a parallel bilayer of H-WTe2 in AbA AbA stacking (sites lettered from the bottom, anions in capitals) was studied in DFT-LDA (remark: not checked against measurements), where its energy measured from that of the AbA BcB registry equals 85.43 meV per unit cell and its interlayer spacing d (between the facing atomic planes) equals 4.206 Å.

Within r2SCAN+rVV10, a bilayer of H-MoSTe (S-Mo-Te from the bottom) with its upper layer shifted 1/6 of the cell's long diagonal from AbA AbA stacking (sites lettered from the bottom, anions in capitals, AbA BcB is at 1/3) (remark: not checked against measurements; rough, as the gap is nearly or fully closed) is found to have an energy measured from that of the AbA BcB registry of 53.22 meV per unit cell, an interlayer spacing d (between the facing atomic planes) of 3.656 Å and an electrostatic potential offset between vacuum plateaus (top minus bottom) of 2606.8 mV.

Within optB86b-vdW, a bilayer of H-WSTe (S-W-Te from the bottom) midway between AbA BcB and AbA CaC stacking (sites lettered from the bottom, anions in capitals) (remark: not checked against measurements; rough, as the gap is nearly or fully closed; sensitive to the choice of valence shells) is found to have an energy measured from that of the AbA BcB registry of 25.20 meV per unit cell and an interlayer spacing d (between the facing atomic planes) of 3.369 Å.

AbA AbA-stacked WSSe bilayer with the lower layer ordered Se-W-S and the upper layer S-W-Se, from the bottom (at +4% biaxial strain, sites lettered from the bottom, anions in capitals) was studied in HSE06-D3(BJ) on r2SCAN+rVV10 geometries (remark: not checked against measurements; sensitive to the layer spacing, which this method didn't relax), where its energy measured from that of the AbA BcB registry equals 142.25 meV per unit cell.